r2SCAN+rVV10 run on perovskite SrZrO3 with 1 Zr replaced by Ge in a supercell of 8 formula units, fully optimized at 0 GPa, P-1 space group (remark: not checked against measurements) finished: mean bond length of Sr = 2.701 Å, shortest bond of Sr = 2.481 Å, effective coordination number of Sr = 8.5, largest displacement of Sr from its ideal site = 0.16 Å, mean bond length of Zr = 2.087 Å, shortest bond of Zr = 2.063 Å
r2SCAN+rVV10 run on Ruddlesden-Popper-type Sr5Ti4O13, (001) film clamped to the lattice of LaNiO3, space group Ccce (remark: not checked against measurements) finished: mean bond length of Sr = 2.673 Å, shortest bond of Sr = 2.497 Å, effective coordination number of Sr = 10.1, largest displacement of Sr from its ideal site = 0.05 Å, mean bond length of Ti = 1.935 Å, shortest bond of Ti = 1.908 Å